Ni3Cl5Br (Cm, No. 8), 2D form, 1 ML / vdW-DF2 (remark: doubtful: it includes the strain energy of another functional's geometry) / formation energy -0.80 eV per atom